First-principles data

Task: estimate the TASK result for Ta on Hf's site near the interface of monoclinic HfO2(001) on amorphous SiO2 (site 1.0 Å inside monoclinic HfO$_{2}$, counted from interface 2, coordinated to 7 O) (remark: one site in one model; the same calculation in HSE06 missed its lab check).
Answer: ε(+1/0) − E$_{VBM}$ (monoclinic HfO$_{2}$) 4.72 eV and ε(0/-1) − E$_{VBM}$ (monoclinic HfO$_{2}$) 5.29 eV